DFT results

We ran PET-OMat-S (machine-learned potential) on hexagonal LiZnSb and found that its formation energy is -0.4 eV atom⁻¹.
We ran B1WC on Pb6S5Te (C2/m) and found that its computed direct band gap is 0.886 eV.
When InAl2PAs2 (Immm) is calculated with r2SCAN, the computed bandgap energy is 0.0 eV.
We ran PET-MAD-S 1.6 (machine-learned potential) on Ti4RuPd (P4/mmm) and found that its K0 is 132 GPa.
When Sc7AlN8 (I4/mmm) is calculated with PBEsol, the second-order elastic constant C44 is 174.1 GPa, the polycrystalline Poisson's ratio ν (Hill average) is 0.194, the longitudinal wave velocity of the polycrystalline aggregate is 10.00 km s⁻¹, the speed of sound (shear waves, polycrystal) is 6.163 km s⁻¹ and the Debye temperature (elastic) is 914.4 K.
We ran PBEsol on Cu6SnWSe4S4 (Imm2) (remark: without LO-TO splitting) and found that its highest optical phonon frequency at Γ is 424 cm-1.
When Cu3Zn2Al (Cmmm) is calculated with SG4, the near-Fermi-level density of states (DOS, window half-width ≈ 0.2 eV) is 0.202 states/eV per atom.
We ran SOGGA on Ca2SbBr (P4/mmm) and found that its Voigt–Reuss–Hill shear modulus is 21.94 GPa, its VRH-averaged elastic modulus E is 54.78 GPa, its second-order elastic constant C11 is 56.83 GPa, its second-order elastic constant C12 is 33.07 GPa, its second-order elastic constant C13 is 8.60 GPa and its second-order elastic constant C33 is 117.2 GPa.
When ZrPd2Ga (Fm-3m) is calculated with LDA, the near-Fermi-level density of states (DOS, window half-width ≈ 0.2 eV) is 0.660 states/eV per atom and the mean Fermi velocity ⟨vF⟩ is 3.857 10⁵ m/s.
When Cd2AsAt (I-42d) is calculated with SCAN, the volume per atom is 34 Å³ per atom.
When La3AuGa2 (P4/mmm) (-0.75% equibiaxial strain in (001)) is calculated with PBEsol, the volume per atom is 25 Å³ per atom.
When Au4GeBi2S (I4/mmm) is calculated with HISS, the near-Fermi-level density of states (DOS, window half-width ≈ 0.2 eV) is 0.303 states/eV per atom.